DFT results

compound & space group & system & functional & remark & result & measured \\
\hline
TiTaSi₄ & F222, orthorhombic & - & r2SCAN & - & net magnetization 0.00 Bohr magnetons per atom & - \\
Cs3CuWS5 & P21/m & - & r2SCAN+rVV10 & - & calculated min. direct gap 0.74 eV & - \\
Tl₃CaCdTa₃O₁₄(010) surface & C2/c, monoclinic & - & G0W0@r2SCAN, with the vacuum from r2SCAN & a learned potential puts a cut that couldn't be used 0.20 J/m² lower & ionization energy (G0W0) 7.77 eV; G0W0 electron affinity 4.95 eV & - \\
BaGa₂Se₄ & Cccm, orthorhombic & - & HSE06 & - & heat of formation -1.26 eV per atom & - \\
HgTe & Pnnm, orthorhombic & - & r2SCAN+rVV10 & - & elastic shear modulus 11 GPa; Young's modulus (Y) 30 GPa & HgTe (F-43m): shear modulus 14.6 GPa (290 K, Hill average from single-crystal stiffnesses), Young's modulus 39.4 GPa (290 K, Hill average from single-crystal stiffnesses) \\
Zr₂NbC₃ & P6₃/mmc, hexagonal & - & r2SCAN & - & net magnetization 0.00 Bohr magnetons per atom & - \\
CaPbSb₂O₇ & Imma, orthorhombic & - & r2SCAN & - & atomic volume 13.3 Å³/atom & - \\
Ba₂ScZrSn₂ & P4̄m2, tetragonal & - & r2SCAN+rVV10 & - & atomic volume 33.5 Å³/atom & - \\
Sc₃Cu₅ & P6̄2m, hexagonal & - & r2SCAN & - & heat of formation -0.17 eV per atom & - \\
Mn₅Al₈ & C2/m, monoclinic & - & r2SCAN & - & atomic volume 14.1 Å³/atom & - \\
AgIn5Se4S4 & F-43m & - & r2SCAN+rVV10 & - & atomic volume 24.4 Å³/atom & - \\
Cd3As2O6 & C2/m & - & r2SCANh & - & calculated E_g 3.18 eV & - \\
Mo₈AlSi₁₅ & P4mm, tetragonal & - & r2SCAN & - & heat of formation -0.46 eV per atom & - \\
Ti₂Ta₂C₂Sb(0001) surface & P6₃/mmc, hexagonal & - & r2SCAN & - & electron work function 5.22 eV & - \\
Mg2MnO4 & P4122 & - & r2SCANh & - & calculated E_g 4.01 eV & - \\
LuSc4RhPd3Cu & P4/nmm & - & r2SCAN & - & elastic shear modulus 34 GPa; Young's modulus (Y) 92 GPa & - \\
BaCuBe12 & Fm-3c & - & r2SCAN & - & elastic shear modulus 82 GPa; Young's modulus (Y) 188 GPa & - \\
ScSi₂ & Cmcm, orthorhombic & - & r2SCAN & - & elastic shear modulus 74 GPa; Young's modulus (Y) 176 GPa & - \\
Mo₃IrZn(100) surface & Cmmm, orthorhombic & - & r2SCAN & - & r2SCAN E_ads(CH₄, molecular) -0.12 eV & - \\
RhZr₂N₂Se₂(101̄1) surface & R3̄m, rhombohedral & - & r2SCAN & - & electron work function 4.62 eV & - \\
ordered TaGe₁.₅Si₀.₅ & P3₁12, trigonal & - & r2SCAN & - & ρ 10.77 g/cc; energy relative to the most stable decomposition products 97 meV/atom; atomization energy per atom 5.61 eV per atom; DOS at the Fermi level 0.42 per eV per atom & - \\
antifluorite Mg₂Ge & - & Hᵢ & SCAN & in a cell of 12 atoms, may include the filling of a band & binding energy (BE) of one additional H atom -1.35 eV & - \\
Na₆LiAl₃Ge₂O₁₂ & Pc, monoclinic & - & r2SCAN & - & ρ 3.10 g/cc; energy relative to the most stable decomposition products 15 meV/atom; atomization energy per atom 4.92 eV per atom & - \\
C2/c FeSiO₃ clinopyroxene & - & - & r2SCAN+U & - & net magnetization 0.00 Bohr magnetons per atom & - \\
HgGa2Se2S2 & C2 & - & r2SCAN & - & heat of formation -0.64 eV per atom & - \\
InAl₃Sb₃As & Pmc2₁, orthorhombic & - & r2SCAN & - & bulk modulus B 56 GPa & - \\
FeC & F-43m & - & r2SCAN+rVV10 & - & ρ 6.05 g/cc; energy relative to the most stable decomposition products 626 meV/atom; atomization energy per atom 5.69 eV per atom & - \\
lizardite-1T (Mg₃Si₂O₅(OH)₄) & - & - & r2SCAN+U, scaled to measurement & - & Mn²⁺ emission energy (r2SCAN+U) 1.62 eV & - \\
GdSb₁₇As₆S₃₆ & P1, triclinic & - & r2SCAN+rVV10 & - & heat of formation -0.35 eV per atom & - \\
Mg₂CdAs₂(202̄1) surface & P6₃mc, hexagonal & - & r2SCAN & perhaps lowered by a distortion & E_surf 0.60 J m-2 & - \\
GeSi5C6 & P3m1 & - & r2SCAN & - & high-frequency dielectric constant ε_∞ (r2SCAN) 6.75 & - \\
Mn₅GeB₂(001) surface & I4/mcm, tetragonal & - & r2SCAN & - & E_surf 1.59 J m-2 & - \\